{"formula": "BN", "sg": "F-43m", "case": "recoiling B atom, bonded to 4 N, 184-atom cell at 0 K, kicked about 3° off [100], 53° from pointing at a bonded neighbour, on a line that passes 0.2 Å from the B atom 3.6 Å ahead", "xc": "r2SCAN molecular dynamics", "maximum kinetic energy of any atom other than the PKA at a recoil energy of 11.9 eV [eV]": 1.4, "maximum kinetic energy of any atom other than the PKA at a recoil energy of 14.3 eV [eV]": 1.1, "maximum kinetic energy of any atom other than the PKA at a recoil energy of 17.2 eV [eV]": 0.9, "maximum kinetic energy of any atom other than the PKA at a recoil energy of 20.6 eV [eV]": 1.0, "maximum kinetic energy of any atom other than the PKA at a recoil energy of 24.8 eV [eV]": 2.6, "maximum kinetic energy of any atom other than the PKA at a recoil energy of 29.7 eV [eV]": 8.0}